First-principles data

Calculations on the N_O–Ga_Al complex in theta-Al2O3 (global-minimum configuration found for each charge state) with HSE (remark: the supercell may bias an open shell's anisotropy; its two charges lie on unlike sites or axes; not checked against measurements) yield a defect level E(0/-1) − Ev, hydrostatic strain with ΔV/V₀ = -1.5% of 2.634 eV, a defect level E(0/-1) − Ev, hydrostatic strain with ΔV/V₀ = +1.5% of 2.589 eV, a CTL (0/-1) referenced to the valence band edge, -2% in-plane biaxial strain on (001) of 2.636 eV, a CTL (0/-1) referenced to the valence band edge, +2% in-plane biaxial strain on (001) of 2.622 eV, a defect level E(0/-1) − Ev, uniaxially stressed along [100] to -1% strain of 2.611 eV and a defect level E(0/-1) − Ev, uniaxially stressed along [100] to +1% strain of 2.613 eV.
Calculations on the N_O–C_O complex in polar orthorhombic HfO2 (space group Pca2_1, orthorhombic) (global-minimum configuration found for each charge state) with HSE (remark: the supercell may bias an open shell's anisotropy; not checked against measurements) yield a defect level E(+1/0) − Ev, hydrostatic strain with ΔV/V₀ = -1.5% of 3.477 eV, a defect level E(+1/0) − Ev, hydrostatic strain with ΔV/V₀ = +1.5% of 3.562 eV, a CTL (+1/0) referenced to the valence band edge, -2% in-plane biaxial strain on (001) of 3.563 eV, a CTL (+1/0) referenced to the valence band edge, +2% in-plane biaxial strain on (001) of 3.510 eV, a defect level E(+1/0) − Ev, uniaxially stressed along [100] to -1% strain of 3.508 eV and a defect level E(+1/0) − Ev, uniaxially stressed along [100] to +1% strain of 3.527 eV.